Simulation summary

formula	space group	case	functional	remark	E_surf [J/m^2]
orthorhombic Al1 As3 Ga1 In1(010) surface	Imm2	film thickness 8.3 Å	DFT (LDA)	doubtful: it includes the strain energy of another functional's geometry	0.77
monoclinic ordered PbSe0.6Te0.4(100) surface	C2/m	film thickness 19.1 Å	DFT (LDA)	doubtful: it includes the strain energy of another functional's geometry	0.46
Pd3PtTe4	P-3m1	(10-10) surface, 7.2 Å film	DFT-r2SCAN	doubtful: it includes the strain energy of another functional's geometry	0.37
TiPtSi2	Pmn21	(010) surface, 16.4 Å film	PBE+rVV10L	doubtful: it includes the strain energy of another functional's geometry	1.88